First-principles data

the gas-phase dissociative electron attachment e⁻ + OsO → Os + O⁻
functional: PBE0-D3(BJ)//ωB97X-D3(BJ)
remark: not checked against measurements; a ground state's spin is unsure; lacks the spin-orbit correction
0 K thermochemical threshold energy: 3.64 eV